Computed values

BiAuCaBa (space group F$\bar{4}$3m) by PET-OMAD-S (machine-learned potential) → longitudinal acoustic velocity (polycrystalline average) 2.564 km s⁻¹, transverse elastic wave velocity in the polycrystal 1.112 km s⁻¹, θ$_D$ from elastic constants 119.6 K
YFrTe$_2$ (space group P6$_3$/mmc) by r2SCAN+SOC → heat of formation -1.63 eV atom⁻¹
AuPd$_2$V (space group P4/mmm) by LDA → heat of formation -0.22 eV atom⁻¹
AlCuPdRh (space group F$\bar{4}$3m), under 12 GPa pressure by PET-MAD-S 1.6 (machine-learned potential) → volume 12.4 Å³ per atom